First-principles data

* orthorhombic BaTiO$_{3}$, substitutional Te impurity at the Ti site, 1 of 6 replaced: LDA (remark: doubtful: it includes the strain energy of another functional's geometry) substitutional energy 7.4 eV
* BaSr$_{2}$CaSe$_{4}$ in P2/m, no. 10, substitutional Sb impurity at the Se site (next to 2 Ba, 1 Ca and 3 Sr), 1 of 16 replaced: r²SCAN substitutional energy 3.6 eV
* Pt2B in P63/mmc, Cd substituting for Pt, 1 in 16: r²SCAN substitutional energy -0.1 eV
* TiPt$_{5}$P in P4/mmm, no. 123, substitutional S impurity at the P site, 1 of 4 replaced: LDA (remark: doubtful: it includes the strain energy of another functional's geometry) substitutional energy 1.8 eV
* CdSnGePAs in P1, no. 1, substitutional S impurity at the As site, 1 of 7 replaced: GGA-PBEsol substitutional energy -0.5 eV
* AgAlO$_{2}$ in Pna2$_{1}$, no. 33, substitutional P impurity at the O site (3-fold site), 1 of 16 replaced: r2SCAN+D3(BJ)-ATM substitutional energy 5.1 eV
* HfSn$_{2}$PtSe$_{8}$, substitutional Ga impurity at the Sn site (site 2 of 2) in a sheet, 1 of 6 replaced: r2SCAN+D3(BJ)-ATM substitutional energy 0.5 eV
* ZrCoSi in Pnma, Ga substituting for Si, 1 in 8: SG4 substitutional energy 1.2 eV
* In$_{4}$Ga$_{4}$SSe$_{7}$ in Cm, no. 8, substitutional Cd impurity at the Ga site (site 1 of 4), 1 of 8 replaced: r2SCAN+D3(BJ) substitutional energy 0.8 eV
* La2RhSi3 in P6/mmm, Ga substituting for Si, 1 in 12: r2SCAN+SOC (remark: doubtful: it includes the strain energy of another functional's geometry) substitutional energy 0.4 eV
* InAl$_{3}$P$_{4}$ in P$\bar{4}$m2, no. 115, substitutional Sn impurity at the In site, 1 of 4 replaced: LAK (remark: doubtful: it includes the strain energy of another functional's geometry) substitutional energy 2.0 eV
* Ti$_{3}$ZnN in Cmcm, no. 63, substitutional P impurity at the N site, 1 of 6 replaced: r2SCAN+rVV10 substitutional energy 2.9 eV